Calculations on Ba1 Pd5 in P6/mmm (r²SCAN geometry) with LAK + Boltzmann transport with a constant relaxation time (remark: the same calculation in r2SCAN missed its lab check on Hall coefficients for a constant mean free path; a component's sign depends on the scattering that is assumed) yield an ordinary weak-field Hall coefficient at 295 K (negative if electron-like) (field along a) of -1.88 ×10⁻¹⁰ m³/C, an ordinary weak-field Hall coefficient at 295 K (negative if electron-like) (field along c) of 1.14 ×10⁻¹⁰ m³/C and an ordinary weak-field Hall coefficient at 295 K (negative if electron-like) (averaged over directions) of -0.875 ×10⁻¹⁰ m³/C.
With r2SCAN+rVV10, we obtain for Sr-Ti co-doped wurtzite GaN with 8.33% Sr and 8.33% Ti on the cation sites (single-domain, fully relaxed Ga40Sr4Ti4N48 supercell, one special quasi-random structure) (remark: this method missed its lab check) a piezoelectric constant d33 of 4.0 pm/V, a piezoelectric constant d31 of -1.8 pm/V, a piezoelectric constant d15 of -4.1 pm/V and a piezoelectric constant d33,f of a clamped film (along c) of 2.73 pm/V.
Calculations on gaseous nBuSH (name: 1-butanethiol) with PBE0-D3(BJ)//ωB97X-D3(BJ) yield a vertical ionization energy of 8.97 eV and an adiabatic ionization energy of 8.73 eV.
With r2SCAN with HSE06 band edges, we obtain for the Cr_Ga defect in alpha-gallium(III) oxide (chemical potentials referenced to the elemental phases) (remark: not checked against measurements) a formation energy with Fermi level in mid gap of -0.84 eV and a most stable charge with Fermi level in mid gap of 0.00 e.